rutile-type O$_2$Rh by r2SCAN meta-GGA -> Rh-site V$_{zz}$ -6.59 ×10²¹ V/m², η$_Q$(Rh) 0.10, O-site V$_{zz}$ -8.86 ×10²¹ V/m², η$_Q$(O) 0.28, magnitude of e²qQ/h at the O site 5.49 MHz, highest-frequency O NQR line 1.62 MHz